Q: What does HSE12 give for the (11-20) surface of FeCo4Ni in P3m1 (4.9 Å film) (remark: doubtful: the run may have ended in a false, metastable or unconverged electronic or spin state)?
A: The E_vac − EF is 4.20 eV.

Task: estimate the DFT (r2SCAN) result for ordered Ta₀.₅Nb₀.₅C in R3m, rhombohedral.
Answer: D(E) averaged from about 0.4 eV below to about 0.4 eV above EF 0.121 states/eV per atom

Task: estimate the mBEEF result for the (11-20) surface of BaHfAs2 in R-3m (4.0 Å film).
Answer: electron affinity 2.78 eV

Task: estimate the DFT (PBEsol) result for Ni₂CuAl₄ in Cm, monoclinic.
Answer: volume per atom 13.1 A^3/atom